DFT results

According to r2SCAN+rVV10, orthorhombic GaAl2Zn3Y3La3 (Imm2) has a density of electronic states g(E) within roughly 0.4 eV on either side of the Fermi level of 0.680 states/eV per atom.

According to rev-vdW-DF2, orthorhombic Au2Sr2PSb (Amm2) has a density of electronic states g(E) within roughly 0.4 eV on either side of the Fermi level of 0.201 states/eV per atom.

At the PBEsol level, B2 HfCo shows a density of electronic states g(E) within roughly 0.4 eV on either side of the Fermi level of 0.952 states/eV per atom, a spin polarization near EF of -5.36 %, a largest normal-mode wavenumber at the simulation cell's Brillouin-zone center of 176.2 cm-1 and a max. atomic spin moment ms of 0.641 μ_B.

According to PBEsol, hexagonal NbCu2 intermetallic (P6/mmm) has a density of electronic states g(E) within roughly 0.4 eV on either side of the Fermi level of 0.375 states/eV per atom.

At the HSE06 level, tetragonal Sc3IrRuTl intermetallic (I4/mmm) shows a density of electronic states g(E) within roughly 0.4 eV on either side of the Fermi level of 0.237 states/eV per atom, a largest normal-mode wavenumber at the simulation cell's Brillouin-zone center of 344.6 cm-1 and a mixing energy relative to Sc3Ru2Tl and Sc3Ir2Tl in the P4/mmm structure of -28.69 meV atom⁻¹.

At the HSE06 level, orthorhombic CrIr2Zn intermetallic (Cmmm) shows a density of electronic states g(E) within roughly 0.4 eV on either side of the Fermi level of 0.480 states/eV per atom and a largest normal-mode wavenumber at the simulation cell's Brillouin-zone center of 321.9 cm-1.

According to r²SCAN, rhombohedral LuCd intermetallic (R-3m) has a density of electronic states g(E) within roughly 0.4 eV on either side of the Fermi level of 0.640 states/eV per atom.

At the HSE06 level, tetragonal Ta4WCr intermetallic (P4/mmm) shows a density of electronic states g(E) within roughly 0.4 eV on either side of the Fermi level of 0.820 states/eV per atom.

At the r²SCAN level, Y6C2NO3 (C2/m) (at 4 GPa) shows a density of electronic states g(E) within roughly 0.4 eV on either side of the Fermi level of 0.131 states/eV per atom.

According to r²SCAN, trigonal Sn2GeSi9 (P3m1) (uniaxial strain ε = +1.2% along [0001]) has a density of electronic states g(E) within roughly 0.4 eV on either side of the Fermi level of 0.107 states/eV per atom, an E_strain of 1.856 meV atom⁻¹ and a uniaxial stress (tension positive) of 2.140 GPa.

According to r²SCAN, tetragonal CuSrBaO2Se (I4/mmm) ((001) in-plane biaxial strain of +1.5%) has a density of electronic states g(E) within roughly 0.4 eV on either side of the Fermi level of 0.358 states/eV per atom, an E_strain of 5.405 meV atom⁻¹ and a mean in-plane normal stress in the tension-positive convention of 2.866 GPa.

At the WC level, tetragonal W2GeSi3 (P4/nmm) shows a density of electronic states g(E) within roughly 0.4 eV on either side of the Fermi level of 0.162 states/eV per atom.

At the r²SCAN level, trigonal CrW2Ni9 intermetallic (P-3m1) shows a density of electronic states g(E) within roughly 0.4 eV on either side of the Fermi level of 0.961 states/eV per atom, a spin polarization near EF of 41.10 %, a largest normal-mode wavenumber at the simulation cell's Brillouin-zone center of 285.7 cm-1, a max. atomic spin moment ms of 3.287 μ_B and a mixing energy relative to CrNi3 and WNi3 in the Pm-3m structure of -60.13 meV atom⁻¹.

At the r2SCAN+SOC level, PtAu2Al (I4/mcm) shows a density of electronic states g(E) within roughly 0.4 eV on either side of the Fermi level of 0.368 states/eV per atom.

At the HSE06 level, tetragonal TaNb2Mo2Rh intermetallic (I4mm) shows a density of electronic states g(E) within roughly 0.4 eV on either side of the Fermi level of 0.470 states/eV per atom.

According to r²SCAN, tetragonal RhCo2Al3 intermetallic (P4/mmm) has a density of electronic states g(E) within roughly 0.4 eV on either side of the Fermi level of 0.309 states/eV per atom, a spin polarization near EF of 38.02 % and a max. atomic spin moment ms of 0.446 μ_B.